Computed values

When H$_{2}$O on H-terminated Si$_{0.5}$Ge$_{0.5}$(100)-(2×1), with one H per dimer atom (associative (non-dissociative) adsorption at 0.82 nm⁻²) is calculated with r2SCAN+rVV10 (remark: one random arrangement of the alloy), the shortest non-bonded adsorbate O to surface Si distance is 3.29 Å and the largest change in d(O–H) from the free to the adsorbed molecule is 0.004 Å.
We ran r2SCAN+rVV10 on N$_{2}$O on Si(110) whose top Si atoms each carry one H (associative (non-dissociative) adsorption at 0.80 nm⁻²) (remark: at best metastable, as a reacted form is lower in r2SCAN+rVV10) and found that its shortest non-bonded adsorbate O to surface Si distance is 3.60 Å, its largest change in d(N–O) from the free to the adsorbed molecule is 0.001 Å and its largest Δd(N-N) on adsorption is 0.000 Å.
When O2 adsorbed on α-quartz SiO2(0001) with 9.7 geminal silanols per nm² (coverage 0.70 per nm², intact) is calculated with r2SCAN+rVV10, the shortest non-bonded adsorbate O to surface Si distance is 3.39 Å and the largest Δd(O-O) on adsorption is 0.000 Å.